{"compound": "amorphous In-Ga-Zn oxide (In:Ga:Zn = 4:1:1)", "system": "hydroxyl's O at an O vacancy holding two H (charge +2)", "method": "r2SCAN ΔSCF", "remark": "a learned potential made the glass; some sites aren't minima in HSE06; some sites include a lasting rearrangement of the glass", "scatter (1σ) of the core-level O 1s binding-energy shift (over 7 sites) [eV]": 0.33}
{"compound": "amorphous-phase Ga2O3", "system": "O atom (of those within 4 Å) whose 1s level changes most at an O vacancy holding one H (charge -1; with two electrons trapped on metals)", "method": "LAK ΔSCF on r2SCAN geometries", "remark": "not checked against measurements; a learned potential made the glass; some sites aren't minima in HSE06; some sites include a lasting rearrangement of the glass", "scatter (1σ) of the core-level O 1s binding-energy shift (over 27 sites) [eV]": 0.51}
{"compound": "amorphous indium zinc oxide with an atomic In:Zn ratio of 1:2", "system": "O atom (of those within 4 Å) whose 1s level changes most at an O vacancy holding one H (charge -1; with two electrons trapped on metals)", "method": "HSE06 ΔSCF on r2SCAN geometries", "remark": "not checked against measurements; a learned potential made the glass; most sites may ionize in a larger cell; some sites include a lasting rearrangement of the glass; most sites are probably less stable than at charge +1", "scatter (1σ) of the core-level O 1s binding-energy shift (over 24 sites) [eV]": 0.48}
{"compound": "low-density a-InGaZnO4 model with ρ = 5.53 g·cm⁻³", "system": "hydroxyl's O at interstitial H (charge +1)", "method": "LAK ΔSCF on r2SCAN geometries", "remark": "a learned potential made the glass; some sites aren't minima in HSE06; some sites include a lasting rearrangement of the glass", "scatter (1σ) of the core-level O 1s binding-energy shift (over 37 sites) [eV]": 0.44}
{"compound": "a-InGaZnO (In:Ga:Zn = 5:1:3)", "system": "hydroxyl's O at interstitial H (charge -1; with two electrons trapped on metals)", "method": "r2SCAN ΔSCF", "remark": "a learned potential made the glass; most sites may ionize in a larger cell; some sites aren't minima in HSE06; most sites include a lasting rearrangement of the glass; most sites are probably less stable than at charge +1", "scatter (1σ) of the core-level O 1s binding-energy shift (over 26 sites) [eV]": 0.44}